At the DFT-r2SCAN level, monoclinic CaLaY<sub>2</sub>Te<sub>4</sub> (P2/m, monoclinic) (-0.8% axial strain in the [001] direction) shows a DOS within ~0.2 eV of E<sub>F</sub> of 0.526 states/eV per atom, an energy relative to the unstrained structure of 0.330 meV atom⁻¹ and a σ (uniaxial, tension positive) of -0.410 GPa.
At the HSEsol level, gamma-MoNi<sub>3</sub> shows a DOS within ~0.2 eV of E<sub>F</sub> of 0.445 states/eV per atom.